First-principles data

| Crystal | Symmetry | Method | Remark | Enthalpy of mixing ΔH_mix from the P42/mnm end members Ti₆C₂N and Ti₆O₂N [meV atom⁻¹] |
|---|---|---|---|---|
| Ti₁₂C₃ON₂ | Cmm2 | GGA-PBEsol | doubtful: the cell and its end members may not have kept one structure | -14.69 |